First-principles data

InAl3P3As (space group Pm, no. 6), at the lattice parameters of GaAl3P3As by evGW0@r2SCAN → calculated lowest direct bandgap 2.587 eV
In2Ga2SSe3 (space group R3m, no. 160) by HSE06+D3(BJ) (remark: doubtful: it includes the strain energy of another functional's geometry) → ΔHf -0.6 eV atom⁻¹
Cu3Si (space group Pm-3m) by DFT (PBEsol) → volume per atom 12 Å³/atom
B3Al2As4Sb (space group R3m, no. 160) by DFT (PBEsol) → me* 0.24 m_0
BaMnWO6 (space group P312, no. 149), under uniaxial strain of +2% in the [11-20] direction, other dimensions fixed by CHGNet 0.3.0 (machine-learned potential) → lowest Γ-point phonon frequency excluding acoustic modes (imaginary reported as negative) 59.50 cm⁻¹
W3Mo2Ru (space group P4/mmm) by PET-OMAD-S (machine-learned potential) → elastic stiffness constant C44 99.49 GPa, Poisson's ratio (Voigt–Reuss–Hill average) 0.359, isotropic aggregate VP 5.167 km/s, polycrystalline transverse sound velocity 2.426 km/s, elastic-constant Debye temperature TD 328.1 K
PtPb2 (space group Fm-3m, no. 225), at the lattice parameters of PtIn2 by LDA+SOC (remark: without LO-TO splitting) → top zone-centre optical mode 153 cm⁻¹
Mg3Zn3Se4Te2 (space group P3m1, no. 156) by DFT (PBEsol) → calculated band gap Eg 1.0 eV
Sc3GaN4 (space group Pmmn, no. 59), at the lattice parameters of Sc3InN4 by HSE06 hybrid DFT → calculated band gap Eg 1.5 eV
L10 PdZn (space group P4/mmm) by DFT (PBEsol) → electronic DOS in a window of about ±0.4 eV centered on the Fermi energy 0.322 states/eV per atom, intraband plasma frequency ωp (isotropic average) 7.276 eV, ħω_p,ab 7.788 eV, free-carrier plasma energy in the c direction 6.126 eV, direction-averaged ρλ 9.270 10⁻¹⁶ Ω m², ρλ figure of merit for basal-plane transport 7.877 10⁻¹⁶ Ω m²
rock-salt cadmium sulfide, +1% biaxial strain in (110), no Poisson relaxation by HSE06 hybrid DFT → calculated band gap Eg 1.2 eV; vs observed: unstrained CdS (greenockite, P63mc): band gap 2.4 eV
V2Ni (space group Fmmm, no. 69), +2% biaxial strain in (010), no Poisson relaxation by MEAM (force field) (remark: doubtful: it relaxed to a cell whose proportions differ from the given one's by over 8%) → E(ε) − E(0) 13.68 meV per atom, average in-plane normal stress (+ tensile, − compressive) 8.120 GPa
rubidium lead bromide (RbPbBr3) (space group Pnma, no. 62) by HISS → calculated band gap Eg 3.9 eV
HfPdAgAl (space group F-43m) by DFT-LDA (remark: without LO-TO splitting) → top zone-centre optical mode 231 cm⁻¹
Zn3AsCl2I (space group Pm, no. 6) by PBEsol+D3(BJ) → direction-averaged hole mass mh (harmonic mean) 0.292 m_0
Zr4InC2S (space group P-6m2, no. 187) by r2SCAN meta-GGA → volume per atom 17 Å³/atom